Q: What does r2SCAN meta-GGA give for carbon on the nitrogen site (site 3 of 4) in Hf6ZrN7 (C2/m, monoclinic) (1 in 21)?
A: The density of states N(E) averaged over approximately EF ± 0.4 eV is 0.289 states/eV per atom.

Q: What does r2SCAN meta-GGA give for cobalt on the nickel site (next to 4 Ni and 8 Pt) in HfPt4Ni3 (C2/m, monoclinic) (1 in 12)?
A: The density of states N(E) averaged over approximately EF ± 0.4 eV is 0.725 states/eV per atom, the spin polarization ratio near the Fermi energy is -42.18 %, the total spin magnetic moment of the cell is 12.31 μ_B and the maximum atom-resolved spin moment is 2.221 μ_B.

Q: What does GGA-PBEsol give for PtSn2 (P21/c)?
A: The density of states N(E) averaged over approximately EF ± 0.4 eV is 0.407 states/eV per atom.

Task: estimate the optB88-vdW result for Ni substituting for Pd in Heusler ScPd2In (Fm-3m) (1 in 16).
Answer: density of states N(E) averaged over approximately EF ± 0.4 eV 0.552 states/eV per atom

Q: What does r2SCAN meta-GGA give for SrEuAg2Cu2Ge4 (C222, orthorhombic)?
A: The density of states N(E) averaged over approximately EF ± 0.4 eV is 0.781 states/eV per atom, the spin polarization ratio near the Fermi energy is 60.57 %, the Voigt–Reuss–Hill shear modulus is 41.30 GPa, the polycrystalline Young's modulus (Hill) is 105.3 GPa, the maximum phonon frequency at Γ (simulation cell) is 233.6 1/cm and the maximum atom-resolved spin moment is 6.807 μ_B.

Task: estimate the r2SCAN meta-GGA result for cobalt on the nickel site in BaNi2Ge (R-3m, rhombohedral) (1 in 16).
Answer: density of states N(E) averaged over approximately EF ± 0.4 eV 0.665 states/eV per atom

Q: What does optB88-vdW give for CoNiAl5 (Cm)?
A: The density of states N(E) averaged over approximately EF ± 0.4 eV is 0.485 states/eV per atom, the spin polarization ratio near the Fermi energy is -8.58 % and the maximum atom-resolved spin moment is 0.476 μ_B.

Task: estimate the GGA-PBEsol result for vanadium on the manganese site in MnRhCoGa (F-43m, cubic) (1 in 8).
Answer: density of states N(E) averaged over approximately EF ± 0.4 eV 0.502 states/eV per atom, spin polarization ratio near the Fermi energy 61.28 %, total spin magnetic moment of the cell 30.36 μ_B and maximum atom-resolved spin moment 3.166 μ_B

Task: estimate the r2SCAN meta-GGA result for Sc substituting for Ir in IrGe4 (P3121) (16.7% Sc).
Answer: density of states N(E) averaged over approximately EF ± 0.4 eV 0.292 states/eV per atom

Task: estimate the r2SCAN-L result for lead on the aluminum site in TaIrAl2 (P4/mmm, tetragonal) (1 in 16).
Answer: density of states N(E) averaged over approximately EF ± 0.4 eV 0.298 states/eV per atom

Q: What does N12 give for Ca2Ta2NiPd11 (I4/mmm)?
A: The density of states N(E) averaged over approximately EF ± 0.4 eV is 0.570 states/eV per atom and the excess enthalpy over a mechanical mixture of P4/mmm CaTaPd6 and P4/mmm CaTaNi6 is 35.81 meV/atom.

Task: estimate the r2SCAN meta-GGA result for a neutral titanium vacancy in TiNb2Ge2 (P4/mbm, tetragonal) (30-atom cell).
Answer: density of states N(E) averaged over approximately EF ± 0.4 eV 0.432 states/eV per atom

Q: What does GGA-PBEsol give for titanium on the copper site in CuO (P42/mmc, tetragonal) (1 in 16)?
A: The density of states N(E) averaged over approximately EF ± 0.4 eV is 0.579 states/eV per atom and the maximum atom-resolved spin moment is 0.216 μ_B.

Task: estimate the r2SCAN meta-GGA result for phosphorus on the tellurium site in Sc3Sb2Te (P63/mmc, hexagonal) (1 in 6).
Answer: density of states N(E) averaged over approximately EF ± 0.4 eV 0.394 states/eV per atom

Task: estimate the GGA-PBEsol result for copper on the zinc site in SrAu2ZnSn (I-4m2, tetragonal) (1 in 5).
Answer: density of states N(E) averaged over approximately EF ± 0.4 eV 0.451 states/eV per atom

Q: What does HSE06 hybrid DFT give for a neutral platinum vacancy in Ru3PtPd2Si3 (Pm, monoclinic) (36-atom cell)?
A: The density of states N(E) averaged over approximately EF ± 0.4 eV is 0.463 states/eV per atom.

Q: What does optB88-vdW give for antimony on the tellurium site (site 2 of 4) in ordered Hf0.75Zr0.25SeTe (P3m1, trigonal) (1 in 12)?
A: The density of states N(E) averaged over approximately EF ± 0.4 eV is 0.277 states/eV per atom.

Task: estimate the HSE06 hybrid DFT result for Ni substituting for Pd (12-fold site) in Pd5AgSi (P4/mmm) (1 in 20).
Answer: density of states N(E) averaged over approximately EF ± 0.4 eV 0.322 states/eV per atom

Task: estimate the r2SCAN meta-GGA result for lead on the aluminum site in TiCo2Al2 (I4/mmm, tetragonal) (1 in 10).
Answer: density of states N(E) averaged over approximately EF ± 0.4 eV 0.777 states/eV per atom, spin polarization ratio near the Fermi energy -36.93 %, total spin magnetic moment of the cell 15.94 μ_B and maximum atom-resolved spin moment 1.654 μ_B

Task: estimate the HSE06 hybrid DFT result for Ti8C4O3 (C2/m).
Answer: density of states N(E) averaged over approximately EF ± 0.4 eV 0.318 states/eV per atom

Q: What does MS-PBEl give for MgScNb2N4 (P2/m, monoclinic)?
A: The density of states N(E) averaged over approximately EF ± 0.4 eV is 0.339 states/eV per atom.

Task: estimate the HSE06 hybrid DFT result for a neutral Si interstitial in Sr2Zn3Al4Si (P-4m2) (30-atom cell).
Answer: density of states N(E) averaged over approximately EF ± 0.4 eV 0.266 states/eV per atom

Task: estimate the HSE06 hybrid DFT result for a neutral silver-on-aluminum antisite in Ca5Ag2Al (Fmmm, orthorhombic) (32-atom cell).
Answer: density of states N(E) averaged over approximately EF ± 0.4 eV 0.531 states/eV per atom

Task: estimate the GFN1-xTB (tight binding) result for a neutral silicon vacancy (site 5 of 5) in Si4C (Imm2, orthorhombic) (30-atom cell).
Answer: density of states N(E) averaged over approximately EF ± 0.4 eV 0.153 states/eV per atom